Simulation summary

r²SCAN with HSE06's shift gives Si₀.₅₃Ca₀.₄₇O₀.₈₁₃N₀.₄₇₈ glass (remark: a learned potential made the glass) a calculated Tauc gap of 4.92 eV and a refractive index at 633 nm of 1.813.
r²SCAN with HSE06's shift predicts that Si₆₆N₃₄ glass (2.338 g/cm3) (remark: a learned potential made the glass; this method failed a lab check: refractive index) has a refractive index at 633 nm of 3.126.
r²SCAN gives 58.7Ta₂O₅·41.3ZrO₂ glass (remark: a learned potential made the glass) a static dielectric constant of 21.0.
r²SCAN+rVV10 predicts that Ge₂₁Te₇₉ glass (remark: a learned potential made the glass) has a Young's modulus of 20.0 GPa, a mean coordination of 2.56, a mean bond length of 2.719 Å and a formation energy of 0.0829 eV/atom.
r²SCAN with HSE06's shift predicts that Si₀.₆₅Ba₀.₃₅O₀.₅₉₈N₀.₇₀₂ glass (remark: a learned potential made the glass) has a calculated Tauc gap of 4.01 eV and a refractive index at 633 nm of 1.883.
r²SCAN with HSE06's shift predicts that 69.1HfO₂·27.8TiO₂·3.1Nb₂O₅ glass (remark: a learned potential made the glass) has a calculated Tauc gap of 4.30 eV and a refractive index at 633 nm of 2.171.
r²SCAN with HSE06's shift gives 14.9Al₂O₃·28.7HfO₂·28.7ZrO₂·27.6TiO₂ glass (remark: a learned potential made the glass) a calculated Tauc gap of 4.40 eV and a refractive index at 633 nm of 2.115.
r²SCAN with HSE06's shift gives amorphous Al56Si23Ca21 oxide (remark: a learned potential made the glass) a calculated Tauc gap of 6.01 eV and a refractive index at 633 nm of 1.634.